DFT results

HfTiIr4Zn2 (space group P4/mmm) by r²SCAN+SOC (remark: doubtful: it includes the strain energy of another functional's geometry) -> formation energy -0.81 eV/atom
K2HfBrI5 (space group I4mm) by PET-MAD-S 1.6 (machine-learned potential) -> formation energy -1.58 eV/atom
HfCu3S4 (space group I-42m) by PET-MAD-S 1.6 (machine-learned potential) -> formation energy -0.81 eV/atom
TiGeTe4 (space group P21212) by MACE-MPA-0 (machine-learned potential) -> formation energy -0.30 eV/atom
YScAg2 (space group P4/mmm) by DFT-LDA -> formation energy -0.33 eV/atom
InGa3AsP3 (space group R3m) by r2SCAN meta-GGA -> formation energy -0.44 eV/atom
Nb3Sc2Zn (space group P4/mmm) by DFT (PBEsol) -> formation energy 0.10 eV/atom
In5PAsSb3 (space group R3m) by DFT (PBEsol) -> formation energy -0.09 eV/atom
Ba2OTe (space group P4/nmm) by r²SCAN+D4 -> formation energy -2.50 eV/atom
TaW2Nb2 (space group I4/mmm) by HSE06 hybrid DFT (remark: doubtful: it includes the strain energy of another functional's geometry) -> formation energy -0.05 eV/atom
Tl2LiYI6 (space group Fm-3m) by r2SCAN meta-GGA -> formation energy -1.31 eV/atom
HfPt4Se9Te (space group P3m1) by HSE06+D3(BJ) -> formation energy -0.62 eV/atom